Calculated properties

Q: What does r2SCAN+rVV10 give for the (101) surface plane of Cr11Mo5 in Pm, monoclinic?
A: The surface energy per unit area is 2.99 J m-2.